First-principles data

With r2SCAN meta-GGA, we obtain for MnMo2W2 (P4/nmm, No. 129) a formation energy per atom of 0.0 eV atom⁻¹. Calculations on BaMnSbSe4 (P21/c) with r2SCAN meta-GGA yield a formation energy per atom of -1.1 eV atom⁻¹. Calculations on AsBSi2 (P-42c, No. 112) with r2SCAN meta-GGA yield a cell volume per atom of 16 A^3/atom. Calculations on Fe2HfSe4 (C2/c, No. 15) with HSE06+D3 yield a cell volume per atom of 22 A^3/atom. With r2SCAN+rVV10, we obtain for AlAsCd2S2 (R3m, No. 160) a shear modulus G of 23 GPa and a Young modulus of 63 GPa. With r2SCAN+DMFT at 600 K with a fixed double counting, we obtain for Co4HNi7Pd (P4/mmm, No. 123) (double counting: fixed, bands: r2scan, kelvin: 600) a proportion of states on the magnetic ions at the poorer edge of the DMFT band gap, defined as 0 if the gap is absent or set by a broad band of 0.00 %. Calculations on MgSe (magnesium selenide) (I4/mcm, No. 140) with r2SCAN meta-GGA yield a cell volume per atom of 28 A^3/atom. Calculations on Mo3O12Re (P1, No. 1) with r2SCAN+U yield a calculated density of 5.14 g/cm3, an energy relative to the most stable decomposition products of 12 meV/atom and a density of states at the Fermi level of 0.07 per eV per atom. With r2SCAN meta-GGA, we obtain for CuSiZr2 (P42/nmc, No. 137) a calculated density of 6.36 g/cm3, an energy relative to the most stable decomposition products of 40 meV/atom, a cohesive energy of the solid of 5.60 eV atom⁻¹ and a density of states at the Fermi level of 0.65 per eV per atom. Calculations on CaF2Se4Sn2 (C2/m, No. 12) with r2SCAN meta-GGA yield a formation energy per atom of -1.6 eV atom⁻¹. With r2SCAN+rVV10, we obtain for IrO5Ta (P21/c, No. 14) a formation energy per atom of -1.9 eV atom⁻¹. With r2SCAN meta-GGA, we obtain for AsSe2 (P21) a bulk modulus B of 11 GPa. With r2SCAN+U+rVV10, we obtain for Cl5Cs3Mn(211) (I4/mcm, No. 140) a surface energy σ of 0.3 J m-2. With r2SCAN+U, we obtain for Cu2FeO7Rh3 (P-1, No. 2) an energy lowering from the trial's own spin structure to the most stable one found, whether collinear or non-collinear of 0.0 meV per magnetic atom, an energy gain of noncollinear order at fixed geometry of 0.0 meV per magnetic atom, a stabilisation energy of non-collinear magnetic order with respect to the lowest-energy collinear order of 0.0 meV per magnetic atom, a stabilisation energy of non-coplanar magnetic order with respect to the lowest-energy planar or collinear order of 0.0 meV per magnetic atom, an E_FM − E_min (minimum over collinear and non-collinear orders) of 143 meV per magnetic atom and a magnetization allowing for noncollinear spins of 0.00 T. Calculations on AgFeLiNbO5 (C2, No. 5) with r2SCAN meta-GGA yield a cell volume per atom of 12 A^3/atom. With HSE06 hybrid DFT, we obtain for Hg2O27W9 (Cm, No. 8) a calculated band gap E_g of 0.8 eV.